Simulation summary

Task: estimate the DFT (r2SCAN) result for a complex of a F dopant on an O site and a C dopant on an Al site in alpha-Al$_{2}$O$_{3}$ [R$\bar{3}$c] (remark: C_Al–F_O(-3) has rearranged away from the named sites; C_Al–F_O can rearrange into a lower defect).
Answer: metastable charge-state transition level (-2/-3) referenced to the VBM 4.60 eV

Task: estimate the hybrid DFT (HSE06) result for a complex of a K interstitial defect and a Zr dopant on a Si site in quartz (SiO$_{2}$) [P3$_{2}$21].
Answer: metastable charge-state transition level (+1/0) referenced to the VBM 6.56 eV and metastable charge-state transition level (+1/0) under the CBM 1.23 eV

Q: What does hybrid DFT (HSE06) give for an As dopant on a Ge site in argutite (GeO$_{2}$)?
A: The metastable charge-state transition level (0/-1) referenced to the VBM is 3.42 eV and the metastable charge-state transition level (0/-1) under the CBM is 0.32 eV.

Q: What does hybrid DFT (HSE06) give for a complex of a Hf-site vacancy and a W dopant on a Hf site in ordered Hf$_{0.5}$Zr$_{0.5}$O$_{2}$ [Pc] (long-range-ordered alloy) (remark: W_Hf–v_Hf(-5) may not be converged; W_Hf–v_Hf can rearrange into a lower defect; a level of W_Hf–v_Hf may be missing)?
A: The metastable charge-state transition level (-5/-6) referenced to the VBM is 5.44 eV and the metastable charge-state transition level (-5/-6) under the CBM is 0.14 eV.